Simulation summary

crystal, symmetry, case, theory, remark, result
clean Ge(100)-p(2×2) surface with asymmetric dimers, -, "surface Ge atom (bonded to 3 Ge, and to Cl of the adsorbate; 0.6 Å below the adsorbate-free surface's top heavy atom; one of 2 alike) beside the adsorbed product of the step HfCl4 → HfCl3* + Cl*, coverage 0.78 per nm²", r2SCAN+rVV10, the product may have lower forms, shortest bond length Ge-Ge 2.46 Å; longest bond length Ge-Ge 2.52 Å; bond length Ge-Cl (to the adsorbate) 2.20 Å
gaseous NbF5(PH3), -, -, PBE0-D3(BJ), -, dipole moment 3.92 D; HOMO energy -9.43 eV; calculated HOMO-LUMO gap 6.80 eV; zero-point energy 99.5 kJ/mol; standard entropy at 298 K 414 J/(mol K); harmonic wavenumber of the strongest infrared band 681 cm-1
tetragonal WSi2 (tungsten silicide), I4/mmm, "Ti solute, rich limits set by the pure elements or spontaneous vacancies, ignoring other compounds", optB86b-vdW on r2SCAN geometries, not checked against measurements; may not be converged with the cell's size; this route is in doubt, "equilibrium activation energy of diffusion as an interstitial, from its most stable site (W-rich) 7.68 eV; equilibrium activation energy of diffusion as an interstitial, from its most stable site (Si-rich) 8.60 eV"
aqueous Ge-O scission with HCl as the etching species (GeCl(OH)2-OGeH3 cluster for GeO2), -, "3 further explicit waters, etchant at 1 mol/L, its parts already together, associative path", r2SCAN-D4/SMD//B3LYP-D4, this method missed its lab check, "Gibbs energy barrier at 25 °C (largest rise from the reactants or any minimum reached first) 35.6 kJ/mol; log10 of the Eyring rate per bond in s⁻¹ (25 °C, 1 mol/L of preassociated etchant) 6.5"